compound; space group; system; method; electronic DOS in a window of about ±0.2 eV centered on the Fermi energy [states/eV per atom]
NbW; Cmmm; (100) surface, 11.2 Å film; GGA-PBEsol; 1.177